Computed values

Compound; Case; Functional; Remark; Alloy formation energy referenced to the corresponding Bi3SbTe6 and Ga3SbTe6 sheets [meV atom⁻¹]
GaBi2SbTe6; sheet; DFT-PBE; doubtful: the cell and its end members may not have kept one structure; 36.46